Within r²SCAN, crystalline Si3Ge (P-4m2) with 1.9×10²⁰ cm⁻³ of Al impurities at 0.521% Si-site occupancy (ordered alloy host, neutral periodic dopants, site surrounded by 2 Si and 2 Ge, undoped r2SCAN lattice kept, Wyckoff site symmetry mm2, no SOC) (remark: not checked against measurements; another form is close in energy, and other methods may prefer it) is found to have a Fermi level position below the valence band maximum of the undoped host at the same hole concentration with a jellium background of 0.124 eV.

Within TASK on r2SCAN geometries, crystalline InAlP2 (P-4m2) with 6.8×10²⁰ cm⁻³ of Be impurities at 6.25% Al-site occupancy (long-range-ordered alloy, regularly spaced neutral dopants, constrained to the pristine r2SCAN cell, no SO coupling) (remark: not checked against measurements) is found to have a Fermi level position below the valence band maximum of the undoped host at the same hole concentration with a jellium background of 0.218 eV.

2H-MoS2:N (P63/mmc, [N] = 7.7×10²⁰ cm⁻³, 2.08% of S sites) (periodically doped bulk layered solid, neutral dopants, cell held at the pristine r2SCAN+rVV10 size and shape, no spin-orbit interaction) was studied in LAK on r2SCAN+rVV10 geometries (remark: not checked against measurements), where its valence band maximum minus Fermi energy for the pristine crystal with an equal number of holes in the rigid-band picture equals 0.386 eV and its Fermi-level DOS of the undoped crystal in the rigid-band approximation (RBA) at the same hole density p equals 3.3e+21 per eV per cm³.

Within r²SCAN, 1.3×10²¹ cm⁻³ Be-doped SiC (polytype 4H, P63mc, Si-site dopant fraction 2.78%) (ordered array of neutral impurities on hexagonal (h) sites, 4 nearest-neighbor C, pure host's r2SCAN lattice, local symmetry 3m, spin-orbit coupling neglected) (remark: not checked against measurements; another form is close in energy, and other methods may prefer it) is found to have a valence band maximum minus Fermi energy for the pristine crystal with an equal number of holes in the rigid-band picture of 0.310 eV and a Fermi-level DOS of the undoped crystal in the rigid-band approximation (RBA) at the same hole density p of 1.4e+22 per eV per cm³.

Be-doped AlSb (F-43m, 2.7×10²⁰ cm⁻³, 1.56% of Al sites substituted) (periodically repeated neutral impurity, at the pure host's r2SCAN+rVV10 lattice constants, SOC not included) was studied in TASK on r2SCAN geometries (remark: not checked against measurements), where its Fermi level position below the valence band maximum equals 0.114 eV and its Fermi level position below the conduction band minimum equals 2.176 eV.

BAs (F-43m) with C on 1.56% of the As sites (5.7×10²⁰ cm⁻³) (periodic array of neutral dopants, at the undoped r2SCAN lattice, no spin-orbit coupling) was studied in TASK on r2SCAN geometries (remark: not checked against measurements), where its valence band maximum minus Fermi energy for the pristine crystal with an equal number of holes in the rigid-band picture equals 0.285 eV and its Fermi-level DOS of the undoped crystal in the rigid-band approximation (RBA) at the same hole density p equals 3.1e+21 per eV per cm³.

Within LAK on r2SCAN geometries, GaP (F-43m) with Zn on 1.56% of the Ga sites (3.9×10²⁰ cm⁻³) (periodic array of neutral dopants, at the undoped r2SCAN lattice, no spin-orbit coupling) (remark: not checked against measurements) is found to have a Fermi level position below the valence band maximum of the undoped host at the same hole concentration with a jellium background of 0.131 eV.

Within LAK on r2SCAN geometries, crystalline InAlP2 (P-4m2) with 3.4×10²⁰ cm⁻³ of Cd impurities at 3.12% In-site occupancy (long-range-ordered alloy, regularly spaced neutral dopants, constrained to the pristine r2SCAN cell, no SO coupling) (remark: not checked against measurements) is found to have a valence band maximum minus Fermi energy for the pristine crystal with an equal number of holes in the rigid-band picture of 0.142 eV and a Fermi-level DOS of the undoped crystal in the rigid-band approximation (RBA) at the same hole density p of 4.5e+21 per eV per cm³.